First-principles data

Formula  Case  Theory  Remark  Result
bare W(110)  reaction Hf(NO3)4 → HfN4O12* (with its ring open) at a full inhibitor layer of butanethiol (bound by BuSH → C4H9* + S* + ½ H2; 2.7 per nm²), less one molecule per cell,, 1.48 nm² cell, gas at 10 Pa  transition-state theory on rev-vdW-DF2//r²SCAN+rVV10  not checked against measurements; a higher saddle may lie on the way; an upper limit; with estimated vibrations  log10 of the reaction probability per collision (250 °C) 0.0
a-HfO2 slab with 6.7 surface OH per nm²  reaction OH* + tBuCOOH → O2CtBu* + H2O (tBuCOOH = pivalic acid), A = 1.19 nm², P = 10 Pa  transition-state theory on optB88-vdW//r²SCAN+rVV10  r2SCAN+rVV10 missed its lab check on sticking probabilities; an upper limit; no saddle was found; one patch of a glass that a learned potential made; with estimated vibrations  log10 of the reaction probability per collision (250 °C) 0.0
gas-phase reaction Al(CH3CH(CH3)O)(CH3)2 + HOSiH2OSiH2OH → Al(OSiH2OSiH2OH)(CH3)2 + CH3CH(CH3)OH  path: proton relay through the neighboring OH; second reactant: a molecular model of a pair of neighbouring silanols; surface modeled: silica  transition-state theory with Eckart tunneling on ωB97M-V//ωB97X-D3(BJ)  not checked against measurements; in ωB97M-V at 300 °C it's limited by collisions, so only an upper bound; the direct proton transfer may be lower; overstated, as the saddle lies below the reactants  log10 of the reaction probability per collision (100 °C, high-pressure limit) 0.0; log10 of the reaction probability per collision (200 °C, high-pressure limit) 0.0; log10 of the reaction probability per collision (300 °C, high-pressure limit) -0.2; log10 of the reaction probability per collision (400 °C, high-pressure limit) -1.1
bare TiN(100) surface  reaction [CH3O]* + Ru(tmm)(CO)3 → [CH3O]Ru(tmm)(CO)2* + CO (Ru(tmm)(CO)3 = tricarbonyl(trimethylenemethane)ruthenium) at a full inhibitor layer of trimethoxy(propyl)silane (bound by Si(nPr)(OMe)3 → SiC5H13O2* + CH3O*; 1.7 per nm²), A = 1.78 nm², P = 10 Pa  transition-state theory on optB88-vdW//r²SCAN+rVV10  not checked against measurements; from a constrained structure, not a true saddle; the constraint may raise the top; with estimated vibrations  log10 of the reaction probability per collision (250 °C) -21.8
gas-phase ligand-exchange reaction WOCl4 + Al(CH3)3 → WO(CH3)Cl3 + Al(CH3)2Cl  -  transition-state theory with Eckart tunneling on ωB97M-V//ωB97X-D3(BJ)  not checked against measurements; overstated, as the saddle lies below the reactants  log10 of the reaction probability per collision (100 °C, high-pressure limit) -1.7; log10 of the reaction probability per collision (200 °C, high-pressure limit) -2.6; log10 of the reaction probability per collision (300 °C, high-pressure limit) -3.1; log10 of the reaction probability per collision (400 °C, high-pressure limit) -3.5
amorphous WO3 with 4.1 OH per nm² (a model of tungsten's native oxide)  reaction O-H* + Ru(EtCp)2 → O-Ru(EtCp)* + EtCpH (Ru(EtCp)2 = bis(ethylcyclopentadienyl)ruthenium) at a full inhibitor layer of trimethoxy(propyl)silane (bound by Si(nPr)(OMe)3 + H* → SiC5H13O2* + CH4O; 2.0 per nm²), 1.46 nm² cell, gas at 10 Pa  transition-state theory on HSE06-D3(BJ)//r²SCAN+rVV10  not checked against measurements; a surface atom is drawn up, over an unknown barrier; no saddle was found; one patch of a glass that a learned potential made; the products lie above the transition state; with estimated vibrations  log10 of the reaction probability per collision (250 °C) -28.7
gas-phase reaction Si(CH3)3(OCH3) + cyclo[CH2SiH2CH2SiH2] → Si(CH3)3(CH2SiH2CH2SiH2OCH3)  second reactant: a molecular model of a carbosilane ring of two Si; surface modeled: a low-k organosilicate  transition-state theory with Eckart tunneling on ωB97M-V//ωB97X-D3(BJ)  not checked against measurements  log10 of the reaction probability per collision (100 °C, high-pressure limit) -29.4; log10 of the reaction probability per collision (200 °C, high-pressure limit) -24.6; log10 of the reaction probability per collision (300 °C, high-pressure limit) -21.6; log10 of the reaction probability per collision (400 °C, high-pressure limit) -19.4
AlH(CH3)2 + HCOOH → Al(HCOO)(CH3)2 + H2 (gas-phase protonolysis)  -  transition-state theory with Eckart tunneling on ωB97M-V//ωB97X-D3(BJ)  this method missed its lab check on rates; in ωB97M-V at 300 °C it's limited by collisions, so only an upper bound; part of the path wasn't followed, so the barrier may be higher; overstated, as the saddle lies below the reactants  log10 of the reaction probability per collision (100 °C, high-pressure limit) 0.0; log10 of the reaction probability per collision (200 °C, high-pressure limit) 0.0; log10 of the reaction probability per collision (300 °C, high-pressure limit) 0.0; log10 of the reaction probability per collision (400 °C, high-pressure limit) 0.0
gas-phase reaction HfI4 + Si(OH)(NH2)3 → Hf(OSi(NH2)3)I3 + HI  second reactant: a molecular model of a silanol on nitride; surface modeled: silicon nitride  transition-state theory with Eckart tunneling on ωB97M-V//ωB97X-D3(BJ)  not checked against measurements; another of the model's groups binds in the highest saddle, which may lie too low; overstated, as the saddle lies below the reactants  log10 of the reaction probability per collision (100 °C, high-pressure limit) -0.1; log10 of the reaction probability per collision (200 °C, high-pressure limit) -1.1; log10 of the reaction probability per collision (300 °C, high-pressure limit) -2.1; log10 of the reaction probability per collision (400 °C, high-pressure limit) -2.8
the gas-phase abstraction ScCl3 + CH3 → ScCl2 + CH3Cl  -  transition-state theory with Eckart tunneling on ωB97M-V//ωB97X-D3(BJ)  not checked against measurements; in ωB97M-V at 300 °C it's limited by the products' separation, so only an upper bound  log10 of the reaction probability per collision (100 °C, high-pressure limit) -18.8; log10 of the reaction probability per collision (200 °C, high-pressure limit) -15.0; log10 of the reaction probability per collision (300 °C, high-pressure limit) -12.7; log10 of the reaction probability per collision (400 °C, high-pressure limit) -11.1
gas-phase ligand-exchange reaction WOCl4 + AlH3 → WH(O)Cl3 + AlH2Cl  -  transition-state theory with Eckart tunneling on ωB97M-V//ωB97X-D3(BJ) (ωB97X-V for some structures)  not checked against measurements; in ωB97M-V at 300 °C it's limited by collisions, so only an upper bound; overstated, as the saddle lies below the reactants  log10 of the reaction probability per collision (100 °C, high-pressure limit) 0.0; log10 of the reaction probability per collision (200 °C, high-pressure limit) 0.0; log10 of the reaction probability per collision (300 °C, high-pressure limit) 0.0; log10 of the reaction probability per collision (400 °C, high-pressure limit) 0.0
amorphous MoO3 with an OH density of 4.1 nm⁻², as a model of native Mo oxide  reaction O-H* + MoO2Cl2 → O-MoO2Cl* + HCl at a full inhibitor layer of aniline (bound by aniline + OH* → C6H6N* + H2O; 2.7 per nm²), less one molecule per cell,, A = 1.46 nm², P = 10 Pa  transition-state theory on HSE06-D3(BJ)//r²SCAN+rVV10  not checked against measurements; from a constrained structure, not a true saddle; one patch of a glass that a learned potential made; with estimated vibrations  log10 of the reaction probability per collision (400 °C) -4.1